{"compound": "O vacancy near the interface of SiO2 on Si(001) under 1.5% biaxial tension", "system": "at a depth of 2.7 Å in amorphous SiO2 from interface 1, 2-fold coordinated by Si", "method": "r²SCAN", "remark": "one site in one model; not converged with the cell's size; the same calculation in HSE06 missed its lab check", "U_eff (q = +1) [eV]": -2.13}
{"compound": "Si vacancy near the interface of SiO2 on 4H-SiC(11-20)", "system": "on the 4H-SiC side, 2.2 Å from interface 2, site with 4 C nearest neighbors", "method": "TASK", "remark": "one site in one model; the defect moves or rebonds away from this site; includes a wider rearrangement of the stack; the same calculation in HSE06 missed its lab check", "U_eff (q = +1) [eV]": 1.27, "U_eff (q = 0) [eV]": -0.09, "U_eff (q = -1) [eV]": 0.77}
{"compound": "interstitial O near the interface of amorphous HfO2 on amorphous In3GaZn2O8", "system": "2.8 Å into the amorphous HfO2 from interface 1, bonded to 3 Hf + 1 O at charge +2, bonded to 3 Hf at charge -2", "method": "TASK", "remark": "one site in one model; includes a wider rearrangement of the stack; the defect moves or rebonds away from this site; the same calculation in HSE06 missed its lab check", "U_eff (q = -1) [eV]": -0.35}
{"compound": "interstitial O2 in a-InGaZnO with In:Ga:Zn = 5:1:3", "system": "at the edge of a void, where it stays an S = 1 O2 molecule at net charge 0, neither O attached to a metal atom", "method": "HSE", "remark": "a learned potential made the glass; not checked against measurements, and a related check on crystals missed; one site in one model", "U_eff [eV]": 0.40}
{"compound": "V_O defect in the interface region of a-SiO2 on a-InGaZnO4, interface model 2", "system": "a-InGaZnO4 side, 3.4 Å from interface 2, local coordination 1 Ga + 1 In + 1 Zn", "method": "r²SCAN", "remark": "one site in one model; includes a wider rearrangement of the stack; a lower structure may be missing; the same calculation in HSE06 missed its lab check", "U_eff (q = +1) [eV]": -0.25}
{"compound": "N_O in amorphous In-Ga oxide (In:Ga = 1:1)", "system": "on a threefold-coordinated O site with Ga (1.84, 1.84 Å) and In (2.18 Å) neighbors in the pristine host", "method": "DD-PBE0", "remark": "a learned potential made the glass; not checked against measurements, and a related check on crystals missed; a single hole may be bound too weakly; one site in one model; includes a lasting rearrangement of the glass", "U_eff [eV]": 0.02}
{"compound": "nitrogen incorporated in place of oxygen in a low-density amorphous InGaZnO4 network (mass density 4.75 g/cm³)", "system": "threefold O site in the pristine host, with Ga at 1.81 Å and In at 2.05 and 2.21 Å", "method": "HSE06 (relaxed in HSE06)", "remark": "a learned potential made the glass; not checked against measurements, and a related check on crystals missed; one site in one model; may include the glass's own relaxation", "U_eff [eV]": 0.70}
{"compound": "O interstitial in amorphous In-Ga-Zn-O (In:Ga:Zn = 2:1:2)", "system": "site relaxing to a peroxide at q = 0, with O–Ga = 1.98 Å and O–In = 2.24 Å on one O, O–Zn = 1.95 and 1.99 Å on the other", "method": "HSE06 (relaxed in HSE06)", "remark": "a learned potential made the glass; not checked against measurements, and a related check on crystals missed; one site in one model; a lower form of another sort isn't counted", "U_eff [eV]": -1.29}
{"compound": "N_O in amorphous In-Zn oxide (In:Zn = 2:1)", "system": "at an O site with original Zn–O bonds of 2.07 and 2.10 Å and In–O bonds of 2.17 and 2.32 Å", "method": "r²SCAN", "remark": "a learned potential made the glass; not checked against measurements, and a related check on crystals missed; a single hole may be bound too weakly; one site in one model; in a larger cell the conduction band may take its electrons", "U_eff [eV]": 0.44}
{"compound": "N_O in amorphous In-Ga oxide (In:Ga = 1:5)", "system": "site: O, original bonds: O–Ga 1.83 Å, O–Ga 1.95 Å, O–Ga 1.95 Å", "method": "HISS", "remark": "a learned potential made the glass; not checked against measurements, and a related check on crystals missed; a single hole may be bound too weakly; one site in one model", "U_eff [eV]": 0.94}
{"compound": "O vacancy near the interface of monoclinic HfO2(001) on amorphous SiO2", "system": "layer: amorphous SiO2, distance from interface 1: 0.6 Å, bonded atoms: 1 Hf + 1 Si", "method": "HSE", "remark": "one site in one model; this method missed its lab check", "U_eff (q = +1) [eV]": -1.48, "U_eff (q = 0) [eV]": 2.15, "U_eff (q = -1) [eV]": 0.40}
{"compound": "peroxide O-O bond arising from self-trapping of holes (net charge +2) in amorphous In-Ga-Zn-O with [In]:[Ga]:[Zn] = 1:3:2", "system": "on atoms within a few Å of an O site at the top of the valence band, originally bonded to Zn at 1.93 Å, Zn at 2.07 Å, In at 2.09 Å, Zn at 2.14 Å", "method": "r²SCAN", "remark": "a learned potential made the glass; not checked against measurements, and a related check on crystals missed; a single hole may be bound too weakly; one site in one model; the holes would rather be in the valence band", "U_eff [eV]": 0.10}
{"compound": "interstitial O2 molecule in Ga2O3 (amorphous)", "system": "at the edge of a void, where it stays an S = 1 O2 molecule at net charge 0, neither O attached to a metal atom", "method": "HISS", "remark": "a learned potential made the glass; not checked against measurements, and a related check on crystals missed; one site in one model", "U_eff [eV]": -0.56}
{"compound": "N_O in amorphous Ga-Zn oxide (Ga:Zn = 5:1)", "system": "site: O, original bonds: O–Ga 1.87 Å, O–Ga 1.93 Å, O–Ga 1.95 Å", "method": "HSE06 (relaxed in HSE06)", "remark": "a learned potential made the glass; not checked against measurements, and a related check on crystals missed; one site in one model", "U_eff [eV]": -0.03}
{"compound": "interstitial H near the interface of Si4O5N2 on Si(001)", "system": "1.3 Å into the Si from interface 1, bonded to 1 Si at charge +1, bonded to 1 Si at charge -1", "method": "HISS", "remark": "one site in one model; includes a wider rearrangement of the stack; a lower state of another sort isn't counted; not converged with the cell's size; its depth differs with its charge; the same calculation in HSE06 missed its lab check", "U_eff (q = 0) [eV]": -1.62}
{"compound": "a-InGaZnO (In:Ga:Zn = 3:1:2) with one O atom replaced by N", "system": "at an O site originally bonded to Zn at 1.94 Å, Ga at 1.95 Å, Zn at 2.06 Å, In at 2.24 Å", "method": "DD-PBE0", "remark": "a learned potential made the glass; not checked against measurements, and a related check on crystals missed; a single hole may be bound too weakly; one site in one model; may include the glass's own relaxation", "U_eff [eV]": -1.04}